First-principles data

PET-OMat-S (machine-learned potential) predicts that antifluorite dimagnesium carbide has an atomic volume of 13.6 Å3/atom.